Calculated properties

Calculations on rhombohedral K6Na2MnW6O24·12H2O in R-3m with r²SCAN+U yield a highest lattice vibrational frequency of 3666 cm⁻¹, a highest long-wavelength LO phonon frequency ω_LO of 3666 cm⁻¹, a mean vibrational frequency of 777 cm⁻¹, a Θ_D from the first moment of the phonon DOS of 1491 K, a largest frequency gap in the phonon band structure of 1735 cm⁻¹ and a ZPE of 144.5 meV atom⁻¹. With r²SCAN, we obtain for rhombohedral SrZr4(AsO4)6 in R-3 a highest lattice vibrational frequency of 1024 cm⁻¹, a highest long-wavelength LO phonon frequency ω_LO of 1024 cm⁻¹, a mean vibrational frequency of 398 cm⁻¹, a Θ_D from the first moment of the phonon DOS of 763 K, a largest frequency gap in the phonon band structure of 281 cm⁻¹ and a ZPE of 74.0 meV atom⁻¹. Calculations on orthorhombic AgInTeS in I212121 with r²SCAN+rVV10 (remark: has imaginary modes) yield a highest lattice vibrational frequency of 313 cm⁻¹ and a highest long-wavelength LO phonon frequency ω_LO of 313 cm⁻¹. Calculations on orthorhombic Ti2GeSi3 in C2221 with r²SCAN yield a highest lattice vibrational frequency of 418 cm⁻¹, a mean vibrational frequency of 255 cm⁻¹, a Θ_D from the first moment of the phonon DOS of 488 K, a largest frequency gap in the phonon band structure of 0 cm⁻¹, a ZPE of 47.4 meV atom⁻¹ and a constant-volume specific heat capacity at 298 K of 0.519 J/g·K. With r²SCAN+U, we obtain for monoclinic ZnMnSi2O6 in C2/c a highest lattice vibrational frequency of 1110 cm⁻¹, a highest long-wavelength LO phonon frequency ω_LO of 1110 cm⁻¹, a mean vibrational frequency of 459 cm⁻¹, a Θ_D from the first moment of the phonon DOS of 881 K, a largest frequency gap in the phonon band structure of 69 cm⁻¹ and a ZPE of 85.4 meV atom⁻¹. With r²SCAN+rVV10, we obtain for SrS3 in Aea2 a highest lattice vibrational frequency of 483 cm⁻¹, a highest long-wavelength LO phonon frequency ω_LO of 483 cm⁻¹, a mean vibrational frequency of 195 cm⁻¹, a Θ_D from the first moment of the phonon DOS of 374 K, a largest frequency gap in the phonon band structure of 194 cm⁻¹ and a ZPE of 36.2 meV atom⁻¹. Calculations on B1 zirconium mononitride with r²SCAN yield a highest lattice vibrational frequency of 508 cm⁻¹, a mean vibrational frequency of 328 cm⁻¹, a Θ_D from the first moment of the phonon DOS of 629 K, a largest frequency gap in the phonon band structure of 205 cm⁻¹, a ZPE of 60.9 meV atom⁻¹ and a constant-volume specific heat capacity at 298 K of 0.377 J/g·K. Measurements on it find a Debye temperature of 515 K (B1, calorimetric, computed per mole of metal atoms, not per mole of all atoms, low-temperature specific heat). With r²SCAN+rVV10, we obtain for monoclinic Ag2HgSnTeS3 in Cm (remark: may be too low, without LO-TO splitting) a highest lattice vibrational frequency of 343 cm⁻¹. Calculations on tetragonal FeHfSbO6 in P42nm with r²SCAN+U yield a highest lattice vibrational frequency of 796 cm⁻¹, a mean vibrational frequency of 376 cm⁻¹, a Θ_D from the first moment of the phonon DOS of 721 K, a largest frequency gap in the phonon band structure of 0 cm⁻¹, a ZPE of 69.9 meV atom⁻¹ and a constant-volume specific heat capacity at 298 K of 0.371 J/g·K. Calculations on orthorhombic chromium(VI) oxide (CrO3) in Ama2 with r²SCAN+rVV10 yield a highest lattice vibrational frequency of 1106 cm⁻¹, a highest long-wavelength LO phonon frequency ω_LO of 1106 cm⁻¹, a mean vibrational frequency of 433 cm⁻¹, a Θ_D from the first moment of the phonon DOS of 831 K, a largest frequency gap in the phonon band structure of 103 cm⁻¹ and a ZPE of 80.6 meV atom⁻¹. With r²SCAN, we obtain for tetragonal RbLiZn2O3 in P42/mnm a highest lattice vibrational frequency of 635 cm⁻¹, a highest long-wavelength LO phonon frequency ω_LO of 635 cm⁻¹, a mean vibrational frequency of 303 cm⁻¹, a Θ_D from the first moment of the phonon DOS of 582 K, a largest frequency gap in the phonon band structure of 36 cm⁻¹ and a ZPE of 56.4 meV atom⁻¹. Calculations on triclinic CsC4O3N2H4I in P-1 with r²SCAN yield a highest lattice vibrational frequency of 3237 cm⁻¹, a highest long-wavelength LO phonon frequency ω_LO of 3235 cm⁻¹, a mean vibrational frequency of 901 cm⁻¹, a Θ_D from the first moment of the phonon DOS of 1728 K, a largest frequency gap in the phonon band structure of 1211 cm⁻¹ and a ZPE of 167.5 meV atom⁻¹. Calculations on Sn4As3 in R-3m with r²SCAN+rVV10 yield a highest lattice vibrational frequency of 170 cm⁻¹, a mean vibrational frequency of 109 cm⁻¹, a Θ_D from the first moment of the phonon DOS of 208 K, a largest frequency gap in the phonon band structure of 0 cm⁻¹, a ZPE of 20.2 meV atom⁻¹ and a constant-volume specific heat capacity at 298 K of 0.243 J/g·K. Calculations on monoclinic CrSb2S6 in C2/m with r²SCAN+rVV10 yield a highest lattice vibrational frequency of 372 cm⁻¹, a mean vibrational frequency of 209 cm⁻¹, a Θ_D from the first moment of the phonon DOS of 401 K, a largest frequency gap in the phonon band structure of 0 cm⁻¹, a ZPE of 38.9 meV atom⁻¹ and a constant-volume specific heat capacity at 298 K of 0.418 J/g·K. With r²SCAN, we obtain for orthorhombic TaRh2 in Pnma a highest lattice vibrational frequency of 234 cm⁻¹, a mean vibrational frequency of 145 cm⁻¹, a Θ_D from the first moment of the phonon DOS of 279 K, a largest frequency gap in the phonon band structure of 0 cm⁻¹, a ZPE of 27.1 meV atom⁻¹ and a constant-volume specific heat capacity at 298 K of 0.185 J/g·K. Calculations on trigonal niobium subcarbide (Nb2C) in P-3m1 with r²SCAN yield a highest lattice vibrational frequency of 641 cm⁻¹, a mean vibrational frequency of 334 cm⁻¹, a Θ_D from the first moment of the phonon DOS of 641 K, a largest frequency gap in the phonon band structure of 263 cm⁻¹, a ZPE of 62.2 meV atom⁻¹ and a constant-volume specific heat capacity at 298 K of 0.298 J/g·K. Experiment gives NbC0.5 (alloy, rhombic) a Debye temperature of 662 K (calorimetric).